DFT results

compound	space group	system	theory	result	experimental value
monoclinic As5La2SrTa	P21/m	-	DFT (r2SCAN)	magnetic moment 0.0 μB/atom	-
orthorhombic Ni2ScSi2Ta	Pmn21	-	DFT (r2SCAN)	magnetic moment 0.0 μB/atom	-
cubic Cs2I6InSc	Fm-3m	-	hybrid DFT (HSE06)	computed minimum vertical gap between the valence and conduction bands 2.55 eV	-
monoclinic Ag2Fe4S5Se2	C2	transition: Néel	r2SCAN linear response	Weiss constant θ from linear-response J_ij -1588 K	-
hexagonal LaPt2Sn2	P63/mmc	-	DFT (r2SCAN)	volume per atom 24 Å3/atom	-
tetragonal BaO6Ra2W	I4/m	-	hybrid DFT (HSE06)	computed band gap 4.0 eV	-
monoclinic F6Mn2Ni	C2/m	-	r2SCAN+U	volume per atom 12 Å3/atom	-
orthorhombic C2Re2Ta	Cmcm	-	DFT (r2SCAN)	volume per atom 11 Å3/atom	-
rhombohedral F3LiNi	R-3	-	r2SCAN+U	largest atomic magnetic moment 1.75 μ_B; μ_0M_s 0.00 T; energy gain of the FM state over the most stable alternative spin configuration -24.9 meV per magnetic atom	-
KCuS	R32	-	hybrid DFT (HSE06)	computed band gap 3.1 eV	-
BaMn2O3	Immm	start: r²SCAN	spin-polarised G0W0@r2SCAN (with PBEsol+U's spin-orbit coupling added)	E_g (r²SCAN+G₀W₀+SOC) 2.33 eV; exchange splitting of the conduction band edge from G0W0 on top of r2SCAN including spin-orbit coupling 0.00 eV; onset of unoccupied d states measured from the conduction band bottom (G0W0+SOC, r2SCAN starting point) 1.00 eV	-
VO2	Pa-3	-	DFT-PBE	ΔH_f -2.1 eV per atom	V2O4 (alpha, P21/c): formation enthalpy -1427.2 kJ/mol (298 K)